Simulation summary

TiSi₂ (No. 63), C interstitial complexed with a vacancy on the Ti sublattice, in a hole beside the vacant site by RPBE + defect scattering theory (remark: not checked against measurements) => isotropic average of the dilute-limit defect resistivity per at.% 89.6 μΩ cm per at.%